DFT results

We ran r2SCAN meta-GGA on the MoPAs(0 1 0) surface [Cmc21] (17.2 Å film) and found that its density of states N(E) averaged over approximately EF ± 0.2 eV is 0.260 states/eV per atom.